Simulation summary

When Ca₂Zn₂Si₃ in Cmcm is calculated with r²SCAN, the magnetic moment is 0.00 μB per atom.

When In₂AsTe in P4/mmm is calculated with r²SCAN, the magnetic moment is 0.00 μB per atom.

We ran HSE on BaMg₂Ga₂N₄ in Cm and found that its magnetic moment is 0.00 μB per atom.

When Ti₄NbIn₃ in P4/mmm is calculated with r²SCAN+rVV10, the magnetic moment is 0.00 μB per atom.

We ran GGA-PBEsol on LaNb2Ge2 in I4/mmm and found that its magnetic moment is 0.00 μB per atom.

We ran r²SCAN+U on LiCrMo2O8 in P-1 and found that its magnetic moment is 0.00 μB per atom.

We ran r²SCAN+rVV10 on GaGe2As in I-42d and found that its magnetic moment is 0.00 μB per atom.

When Mn₃Ru in Cmcm is calculated with r²SCAN, the magnetic moment is 0.97 μB per atom.

When LaInO in P4/nmm is calculated with r²SCAN+rVV10, the magnetic moment is 0.00 μB per atom.

When Cu₂ScO₄ in C2/c is calculated with r²SCAN+U, the magnetic moment is 0.00 μB per atom.

We ran r²SCAN on TbAgO₂ in R3̄m (remark: 4f moments left out) and found that its magnetic moment is 0.00 μB per atom.

We ran r²SCAN on NaZr₃Te₆ in P3̄m1 and found that its magnetic moment is 0.00 μB per atom.

When Pr2Rh2Cu in Cmce is calculated with r²SCAN (remark: 4f moments left out), the magnetic moment is 0.00 μB per atom.

We ran HSEsol on MgTiN₂ in R3̄m and found that its magnetic moment is 0.00 μB per atom.

When Dy₂Ru₃Ga₉ in Cmcm is calculated with r²SCAN (remark: 4f moments left out), the magnetic moment is 0.00 μB per atom.

When Sr₃VO₆ in Cmc2₁ is calculated with r²SCAN, the magnetic moment is 0.00 μB per atom.

We ran r²SCAN on Ba₃Sc₂O₇ in I4/mmm (remark: the magnetic order is undecided) and found that its magnetic moment is 0.17 μB per atom.

When NbI₂Cl₂ in Immm is calculated with r²SCAN+rVV10, the magnetic moment is 0.00 μB per atom.

We ran r²SCAN+rVV10 on La₃Ga₃Al in Imm2 and found that its magnetic moment is 0.00 μB per atom.

We ran r²SCAN+rVV10 on In4SnSe8 in R3m and found that its magnetic moment is 0.00 μB per atom.

When Sc₅Si₂Bi₂ in Cmce is calculated with r²SCAN, the magnetic moment is 0.00 μB per atom.

We ran r²SCAN+rVV10 on SmAl₃Br₁₂ in P3₁21 (remark: 4f moments left out) and found that its magnetic moment is 0.00 μB per atom.

We ran r²SCAN on LaRh₂Ge₂ in I4/mmm and found that its magnetic moment is 0.00 μB per atom.

When RbGd₂CuS₄ in Cmcm is calculated with r²SCAN, the magnetic moment is 0.00 μB per atom.

When FeRh₅Ga₄ in R3̄m is calculated with r²SCAN, the magnetic moment is 0.00 μB per atom.

We ran r²SCAN on La8Ge5Te in I-4 (remark: the magnetic order is undecided) and found that its magnetic moment is 0.11 μB per atom.

We ran vdW-DF3-opt2 on β-Zr₂N₂S and found that its magnetic moment is 0.00 μB per atom.

When ordered Sc₁.₅Ga₀.₅N in P6₃/mmc is calculated with r²SCAN, the magnetic moment is 0.00 μB per atom.

When CaGa₂Te₄ in Cccm is calculated with r²SCAN, the magnetic moment is 0.00 μB per atom.

When Hf₂PtN in Cmcm is calculated with r²SCAN, the magnetic moment is 0.00 μB per atom.

We ran GGA-PBEsol on Ho₂Re₂C₃ in C2/m (remark: 4f moments left out) and found that its magnetic moment is 0.00 μB per atom.

When BiIn₂GaS₆ in P2₁/m is calculated with r²SCAN+rVV10, the magnetic moment is 0.00 μB per atom.